Task: estimate the r²SCAN+U result for orthorhombic Ni3O(OH)4 (space group Pnma).
Answer: crystallographic density D_x 3.92 g/cm^3 and energy relative to competing phases 43 meV/atom

Task: estimate the r2SCAN meta-GGA result for cubic MnFe3 (space group Pm-3m).
Answer: crystallographic density D_x 7.81 g/cm^3, energy relative to competing phases 112 meV/atom, cohesive energy 4.19 eV atom⁻¹ and total DOS at the Fermi energy 0.50 per eV per atom

Task: estimate the r2SCAN meta-GGA result for HfTi2N (space group Cmmm).
Answer: crystallographic density D_x 8.07 g/cm^3, energy relative to competing phases -24 meV/atom, cohesive energy 6.25 eV atom⁻¹ and total DOS at the Fermi energy 0.39 per eV per atom

Task: estimate the r2SCAN meta-GGA result for hexagonal YHf2B6 (space group P6/mmm).
Answer: crystallographic density D_x 8.92 g/cm^3, energy relative to competing phases 33 meV/atom, cohesive energy 6.91 eV atom⁻¹ and total DOS at the Fermi energy 0.16 per eV per atom

Task: estimate the HSE06 hybrid DFT result for orthorhombic Ta3O2 (space group Aem2).
Answer: crystallographic density D_x 13.46 g/cm^3 and energy relative to competing phases 68 meV/atom

Task: estimate the r2SCAN meta-GGA result for tetragonal Y2MgPd2 (space group P4/mbm).
Answer: crystallographic density D_x 6.19 g/cm^3, energy relative to competing phases 2 meV/atom, cohesive energy 4.41 eV atom⁻¹ and total DOS at the Fermi energy 0.71 per eV per atom

Q: What does r2SCAN meta-GGA give for tetragonal Ag2GaBSe4 (space group I-4)?
A: The crystallographic density D_x is 5.78 g/cm^3, the energy relative to competing phases is 29 meV/atom and the cohesive energy is 3.44 eV atom⁻¹.

Task: estimate the r2SCAN meta-GGA result for hexagonal LiBC (space group P6_3/mmc).
Answer: crystallographic density D_x 2.16 g/cm^3 and energy relative to competing phases -87 meV/atom

Task: estimate the r2SCAN meta-GGA result for ZrSi2O6 (space group C2/c).
Answer: crystallographic density D_x 3.50 g/cm^3, energy relative to competing phases 58 meV/atom and cohesive energy 6.77 eV atom⁻¹

Q: What does r²SCAN+U give for monoclinic FeCr(PO4)2 (space group P2_1/m)?
A: The crystallographic density D_x is 3.73 g/cm^3 and the energy relative to competing phases is 17 meV/atom.

Task: estimate the r²SCAN+U+rVV10 result for hexagonal CrBr3 (space group P6_3/mcm).
Answer: crystallographic density D_x 4.35 g/cm^3 and energy relative to competing phases 37 meV/atom
In the lab, CrBr3 (R-3) shows a density of 4.63 g/cm³.

Task: estimate the HSE06 hybrid DFT result for NdBi3O4Cl4 (space group Pmm2).
Answer: crystallographic density D_x 6.90 g/cm^3 and energy relative to competing phases -9 meV/atom

Task: estimate the r²SCAN+rVV10 result for tetragonal Zn2GeSe4 (space group I-42m).
Answer: crystallographic density D_x 5.14 g/cm^3, energy relative to competing phases 5 meV/atom and cohesive energy 3.20 eV atom⁻¹

Task: estimate the r2SCAN meta-GGA result for SrMgSn (space group Pnma).
Answer: crystallographic density D_x 4.31 g/cm^3, energy relative to competing phases -76 meV/atom, cohesive energy 2.92 eV atom⁻¹ and total DOS at the Fermi energy 0.02 per eV per atom

Q: What does r²SCAN+D4 give for Si2Se (space group Cmcm)?
A: The crystallographic density D_x is 3.26 g/cm^3 and the energy relative to competing phases is 53 meV/atom.

Task: estimate the r²SCAN+U result for Ca2VO3 (space group P-3m1).
Answer: crystallographic density D_x 4.03 g/cm^3 and energy relative to competing phases 27 meV/atom

Task: estimate the r2SCAN meta-GGA result for tetragonal NdAg8Zn4 (space group I4/mmm).
Answer: crystallographic density D_x 9.27 g/cm^3, energy relative to competing phases -4 meV/atom and total DOS at the Fermi energy 0.36 per eV per atom

Q: What does r2SCAN meta-GGA give for tetragonal Ir2TiAl (space group I4/mmm)?
A: The crystallographic density D_x is 13.33 g/cm^3, the energy relative to competing phases is 73 meV/atom, the cohesive energy is 6.64 eV atom⁻¹ and the total DOS at the Fermi energy is 0.58 per eV per atom.

Q: What does r2SCAN meta-GGA give for tetragonal Mg2Rh4GaGe (space group P4/mmm)?
A: The crystallographic density D_x is 9.04 g/cm^3, the energy relative to competing phases is -15 meV/atom, the cohesive energy is 4.70 eV atom⁻¹ and the total DOS at the Fermi energy is 0.19 per eV per atom.

Task: estimate the r²SCAN+rVV10 result for Y6Se2S3 (space group C2/m).
Answer: crystallographic density D_x 5.06 g/cm^3, energy relative to competing phases 15 meV/atom, cohesive energy 5.70 eV atom⁻¹ and total DOS at the Fermi energy 0.41 per eV per atom

Task: estimate the r²SCAN+U result for Sr2VCl6 (space group P21/c).
Answer: crystallographic density D_x 3.19 g/cm^3 and energy relative to competing phases 2 meV/atom

Q: What does r2SCAN meta-GGA give for cubic Ca6SnO8 (space group Fm-3m)?
A: The crystallographic density D_x is 3.75 g/cm^3, the energy relative to competing phases is 14 meV/atom and the cohesive energy is 5.53 eV atom⁻¹.

Q: What does r2SCAN meta-GGA give for tetragonal ordered In0.75Ga0.25Te (space group I-42m)?
A: The crystallographic density D_x is 5.96 g/cm^3, the energy relative to competing phases is 101 meV/atom and the cohesive energy is 2.76 eV atom⁻¹.

Q: What does DFT (PBEsol) give for tetragonal Y7In3N2 (space group I4/mmm)?
A: The crystallographic density D_x is 5.89 g/cm^3, the energy relative to competing phases is 61 meV/atom and the total DOS at the Fermi energy is 0.24 per eV per atom.